Computed values

[rev-vdW-DF2] CaSb₂ (Fddd), gallium-for-antimony substitution (Ga_Sb) (next to 4 Ca and 8 Sb), 1 of 16 replaced (remark: doubtful): electronic density of states near the Fermi level (within about 0.4 eV) = 0.331 states/eV per atom
[r2SCAN+D3(BJ)-ATM] RbSbO₂ (C2/c), (001) surface plane, 4.7 Å thick: surface energy = 0.36 J/m^2
[DFT-LDA] ikunolite (Bi₄S₃), neutral native bismuth interstitial (Biᵢ), 28-site supercell: electronic density of states near the Fermi level (within about 0.4 eV) = 0.216 states/eV per atom
[GGA-PBEsol] Hf₂Mo₂C₃ (C2/m): incompressibility = 228 GPa
[HSE06 hybrid DFT] SrNbO3 (I4/mcm), (100) surface, 11.3 Å film: electronic density of states near the Fermi level (within about 0.2 eV) = 0.279 states/eV per atom
[r2SCAN+SOC] CsCl-type LaAg (Pm3̄m), (110) surface plane, 13.3 Å thick: E_vac − E_F = 2.87 eV
[SOGGA] Ti5Nb3C4 (Cm): electronic density of states near the Fermi level (within about 0.4 eV) = 0.673 states/eV per atom
[r2SCAN meta-GGA] Ge5Si2 (Imma), neutral Si vacancy, 28-atom cell, Si-rich (remark: doubtful: a label or description may not fit the structure that was computed): formation enthalpy = 2.70 eV